DFT results

| crystal | symmetry | expt. | method | incompressibility [GPa] |
|---|---|---|---|---|
| Sc4ZrN5 | Immm, No. 71 | - | DFT (r2SCAN) | 224 |
| GaSiTe | R-3m, No. 166 | - | r2SCAN+D4 | 33 |
| Mg2SnSiN4 | I-42m, No. 121 | - | DFT (r2SCAN) | 164 |
| In2GeTe | I-42d, No. 122 | - | DFT (r2SCAN) | 43 |
| Ag2ZnIn2S5 | Cm, No. 8 | - | r2SCAN+rVV10 | 65 |
| ScTaGe | P4/nmm, No. 129 | - | DFT (r2SCAN) | 127 |
| TiSn2O6 | P-42_1m, No. 113 | - | DFT (r2SCAN) | 212 |
| Zn2Ge2AsP3 | C2, No. 5 | - | r2SCAN+rVV10 | 83 |
| Sr3Ga | P63/m | - | DFT (r2SCAN) | 18 |
| SrIrAs2 | Cmcm | - | DFT (r2SCAN) | 91 |
| LaZrSbO6 | P312, No. 149 | - | DFT (r2SCAN) | 137 |
| FeZn | P4/mmm, No. 123 | - | DFT (r2SCAN) | 139 |
| Zr4TaC4 | I4/m, No. 87 | - | DFT-PBEsol | 208 |
| Rb2PtAs2 | Cmcm | - | r2SCAN+rVV10 | 24 |
| Pd4Si | Cmmm | Pd4Si (amorphous): bulk modulus 182 GPa (298 K, derived from measured elastic constants) | DFT (r2SCAN) | 176 |
| Pt2ZrIn | Fm-3m, No. 225 | - | DFT (r2SCAN) | 174 |
| NaGd2Se3 | Immm | - | DFT (r2SCAN) | 58 |
| GaZr3N2 | P6_3/mmc, No. 194 | - | DFT (r2SCAN) | 181 |
| FeNi2B | Pnma, No. 62 | - | DFT (r2SCAN) | 225 |
| antiperovskite Mn3IrN | Pm-3m | - | DFT (r2SCAN) | 175 |
| Pr2CuFeO6 | P2_1/c, No. 14 | - | r2SCAN+U | 168 |
| Hf5ZnSb3 | P63/mcm | - | DFT (r2SCAN) | 129 |
| zircon-type NbBO4 | - | - | DFT (r2SCAN) | 279 |
| AgCd3 | P-6m2, No. 187 | - | DFT (r2SCAN) | 68 |
| MgGa2PbAs4 | I-42m, No. 121 | - | r2SCAN+rVV10 | 60 |
| Ti2NbCo3 | Imma | - | DFT (r2SCAN) | 172 |
| Tb3PdGe3 | C2/m, No. 12 | - | DFT (r2SCAN) | 94 |
| LuScO2 | R-3m | - | DFT (r2SCAN) | 131 |
| V3Fe | Pm-3n, No. 223 | - | DFT-PBEsol | 235 |
| MgScCrS4 | Imma, No. 74 | - | DFT (r2SCAN) | 80 |
| Sc3AlO6 | Cmc21 | - | DFT (r2SCAN) | 176 |
| MgTc | P4/nmm, No. 129 | - | r2SCAN+rVV10 | 103 |